EAM (force field) run on Pd3Co3Fe2 (space group P-4m2) finished: C44 = 85.04 GPa
PET-OMat-S (machine-learned potential) run on YAlAs2 (space group P4/mmm) finished: C44 = 21.43 GPa, ν_H = 0.298, v_L (polycrystal) = 5.084 km/s, transverse sound velocity v_t of the polycrystalline aggregate = 2.725 km/s, Debye temperature from elastic wave velocities = 320.2 K